Relaxed structures from a DFT study of the aqueous cleavage of the Si-O bond of Si(OH)2-O in the ring Si(OH)2O(Si(OH)2O) (a cluster model of strained SiO2) by H3PO4; 3 further explicit waters

They can include metastable forms and fragments. Learned potentials proposed many of the starting structures.

The reactants' complex (13 H, 13 O, 1 P and 2 Si atoms, singlet), relaxed in B3LYP-D4 in a continuum of water:
29
pbc="F F F"
O 2.576 1.264 -1.385
Si 1.836 2.186 -0.293
O 1.949 3.704 -0.817
O 2.294 1.893 1.295
Si 0.809 1.243 1.681
O 0.064 2.059 2.855
O 0.851 -0.358 1.874
O 0.286 1.655 0.124
O -3.272 -1.253 -0.709
P -1.715 -1.332 -0.574
O -1.396 -2.569 -1.466
O -1.094 -0.092 -1.327
O -1.252 -1.417 0.843
O 1.075 -2.97 -1.969
O -4.452 0.508 0.792
O 2.493 -1.258 -0.361
H 2.627 0.301 -1.141
H 1.549 4.433 -0.318
H -0.439 1.593 3.542
H 0.042 -0.855 1.515
H -3.722 -0.563 -0.115
H -0.399 -2.727 -1.674
H -4.142 1.406 0.591
H 1.612 -2.359 -1.403
H 1.281 -2.718 -2.884
H -4.236 0.377 1.73
H -0.62 0.589 -0.77
H 2.026 -1.14 0.492
H 3.371 -1.6 -0.127

The products' complex (13 H, 13 O, 1 P and 2 Si atoms, singlet), relaxed in B3LYP-D4 in a continuum of water:
29
pbc="F F F"
O -3.514 -1.117 -1.007
Si -2.22 -0.692 -0.107
O -2.64 0.562 0.845
O -0.958 -0.228 -1.033
Si 0.576 -0.078 -1.515
O 1.058 -1.298 -2.457
O 0.84 1.298 -2.314
O -1.831 -2.049 0.705
O 0.836 -2.037 1.299
P 1.596 -0.76 1.266
O 1.186 0.3 2.328
O 3.117 -1.075 1.53
O 1.506 -0.039 -0.122
O 0.258 3.391 -0.691
O 0.951 -3.586 -1.051
O -0.5 2.088 1.594
H -4.044 -0.416 -1.415
H -1.914 1.157 1.156
H 1.021 -2.206 -2.045
H 0.639 2.134 -1.821
H -0.892 -2.129 0.997
H 0.52 1.026 2.04
H 0.104 -4.047 -1.154
H 1.018 3.982 -0.554
H -0.453 3.969 -1.013
H 0.917 -3.191 -0.153
H 3.707 -0.304 1.605
H -0.208 2.603 0.798
H -0.676 2.743 2.289

An intermediate (13 H, 13 O, 1 P and 2 Si atoms, singlet), relaxed in B3LYP-D4 in a continuum of water:
29
pbc="F F F"
O 3.044 1.353 -1.189
Si 1.867 1.984 -0.266
O 1.831 3.553 -0.688
O 1.897 1.612 1.324
Si 0.414 0.637 1.26
O -0.352 1.48 2.455
O 1.231 -0.773 1.639
O 0.411 1.17 -0.389
O -3.244 -1.231 -0.133
P -1.734 -0.977 -0.324
O -1.145 -2.37 -0.626
O -1.508 -0.026 -1.549
O -1.129 -0.322 0.914
O 1.023 -2.526 -1.862
O -4.673 0.65 0.808
O 2.968 -1.291 -0.43
H 3.179 0.386 -1.034
H 1.223 4.151 -0.226
H -1.26 1.198 2.64
H 0.675 -1.563 1.709
H -3.809 -0.454 0.248
H -0.223 -2.412 -1.141
H -4.494 1.491 0.354
H 1.77 -2.088 -1.376
H 0.954 -2.059 -2.71
H -4.458 0.819 1.74
H -0.731 0.591 -1.339
H 2.491 -1.2 0.43
H 3.781 -1.784 -0.24
